Simulation summary

With r2SCAN+rVV10, we obtain for orthorhombic LiSrAl2 in Cmcm a volume of 24 Å³ per atom.
With r2SCAN+rVV10, we obtain for rhombohedral CuCdScO3 in R3m a volume of 13 Å³ per atom.